Compound	Space group	Theory	Result
Cu2O(SeO3)	P21/c	r²SCAN	copper 3d occupation number per atom 9.2; band center ε_3d − E_VBM of occupied Cu states -2.28 eV; selenium 4p occupation number per atom 2.1; band center ε_4p − E_VBM of occupied Se states -5.76 eV; oxygen 2p occupation number per atom 4.9; band center ε_2p − E_VBM of occupied O states -3.93 eV
C₇H₉LiO₉S	P1̄	r²SCAN+rVV10	sulfur 3p occupation number per atom 1.3; band center ε_3p − E_VBM of occupied S states -7.72 eV
Pd-Cu-Sn compound PdCuSn₂	P3̄m1	r²SCAN	palladium 4d occupation number per atom 9.3; mean energy of the filled palladium 4d states measured from the Fermi level -3.60 eV; copper 3d occupation number per atom 9.7; mean energy of the filled copper 3d states measured from the Fermi level -3.46 eV; tin 5s occupation number per atom 1.5; mean energy of the filled tin 5s states measured from the Fermi level -7.30 eV
Zr-V-Rh compound Zr₂V₃Rh	R3̄m	r²SCAN	zirconium 4d occupation number per atom 3.1; mean energy of the filled zirconium 4d states measured from the Fermi level -1.58 eV; vanadium 3d occupation number per atom 3.9; mean energy of the filled vanadium 3d states measured from the Fermi level -1.33 eV; rhodium 4d occupation number per atom 8.2; mean energy of the filled rhodium 4d states measured from the Fermi level -3.46 eV
PtAuZn2	I4/mmm	r²SCAN	platinum 5d occupation number per atom 9.3; mean energy of the filled platinum 5d states measured from the Fermi level -3.65 eV; gold 5d occupation number per atom 9.7; mean energy of the filled gold 5d states measured from the Fermi level -5.57 eV; zinc 3d occupation number per atom 10; mean energy of the filled zinc 3d states measured from the Fermi level -7.93 eV
Lu-Co-Ga compound Lu₂CoGa₃	P3̄m1	r²SCAN	gallium 4s occupation number per atom 1.0; mean energy of the filled gallium 4s states measured from the Fermi level -7.01 eV; gallium 4p occupation number per atom 2.3; mean energy of the filled gallium 4p states measured from the Fermi level -3.11 eV
BiPtSe (bismuth platinum selenide)	P2₁3	r²SCAN	bismuth 6s occupation number per atom 1.9; mean energy of the filled bismuth 6s states measured from the Fermi level -11.29 eV; bismuth 6p occupation number per atom 2.8; mean energy of the filled bismuth 6p states measured from the Fermi level -3.89 eV; platinum 5d occupation number per atom 8.9; mean energy of the filled platinum 5d states measured from the Fermi level -3.62 eV
AgAuO₂ (silver gold oxide)	Pmna	r²SCAN	silver 4d occupation number per atom 9.8; band center ε_4d − E_VBM of occupied Ag states -2.78 eV; gold 5d occupation number per atom 8.8; band center ε_5d − E_VBM of occupied Au states -4.77 eV; oxygen 2p occupation number per atom 5.0; band center ε_2p − E_VBM of occupied O states -4.33 eV
Ca₃Rh₃Ge₈ (calcium rhodium germanide)	C2/m	r²SCAN	rhodium 4d occupation number per atom 8.4; mean energy of the filled rhodium 4d states measured from the Fermi level -3.03 eV; germanium 4s occupation number per atom 1.5; mean energy of the filled germanium 4s states measured from the Fermi level -8.76 eV; germanium 4p occupation number per atom 2.9; mean energy of the filled germanium 4p states measured from the Fermi level -3.62 eV
AmMnSbO₆	P3̄1c	r²SCAN+U	antimony 5s occupation number per atom 0.7; band center ε_5s − E_VBM of occupied Sb states -9.42 eV; antimony 5p occupation number per atom 1.0; band center ε_5p − E_VBM of occupied Sb states -6.26 eV; oxygen 2p occupation number per atom 4.9; band center ε_2p − E_VBM of occupied O states -4.18 eV
Sc-Rh-Pd-In compound Sc₄Rh₂PdIn	R3̄m	r²SCAN	scandium 3d occupation number per atom 1.8; mean energy of the filled scandium 3d states measured from the Fermi level -2.31 eV; rhodium 4d occupation number per atom 8.4; mean energy of the filled rhodium 4d states measured from the Fermi level -2.59 eV; palladium 4d occupation number per atom 9.3; mean energy of the filled palladium 4d states measured from the Fermi level -3.86 eV
Cu-Zn-Ga compound CuZnGa	F4̄3m	r²SCAN	copper 3d occupation number per atom 9.7; mean energy of the filled copper 3d states measured from the Fermi level -3.68 eV; zinc 3d occupation number per atom 10; mean energy of the filled zinc 3d states measured from the Fermi level -7.43 eV; gallium 4s occupation number per atom 1.5; mean energy of the filled gallium 4s states measured from the Fermi level -6.24 eV
Sr₂MnCu₃Ge₄ (strontium manganese copper germanide)	P4̄m2	r²SCAN	manganese 3d occupation number per atom 5.6; mean energy of the filled manganese 3d states measured from the Fermi level -2.99 eV; copper 3d occupation number per atom 9.7; mean energy of the filled copper 3d states measured from the Fermi level -3.24 eV; germanium 4s occupation number per atom 1.6; mean energy of the filled germanium 4s states measured from the Fermi level -8.42 eV
PrRu₂P₂ (praseodymium ruthenium phosphide)	I4/mmm	r²SCAN	praseodymium 5d occupation number per atom 2.2; mean energy of the filled praseodymium 5d states measured from the Fermi level -2.99 eV; ruthenium 4d occupation number per atom 7.4; mean energy of the filled ruthenium 4d states measured from the Fermi level -3.21 eV; phosphorus 3p occupation number per atom 3.4; mean energy of the filled phosphorus 3p states measured from the Fermi level -4.96 eV
Y₃CuO (yttrium copper oxide)	Cmcm	r²SCAN	yttrium 4d occupation number per atom 2.0; mean energy of the filled yttrium 4d states measured from the Fermi level -1.68 eV; copper 3d occupation number per atom 9.7; mean energy of the filled copper 3d states measured from the Fermi level -3.21 eV; oxygen 2p occupation number per atom 4.9; mean energy of the filled oxygen 2p states measured from the Fermi level -5.64 eV
Zr-Ni-Au-Zn compound Zr₃Ni₂AuZn₃	P6̄2m	r²SCAN	zirconium 4d occupation number per atom 3.3; mean energy of the filled zirconium 4d states measured from the Fermi level -2.17 eV; nickel 3d occupation number per atom 8.8; mean energy of the filled nickel 3d states measured from the Fermi level -2.27 eV; gold 5d occupation number per atom 9.6; mean energy of the filled gold 5d states measured from the Fermi level -5.48 eV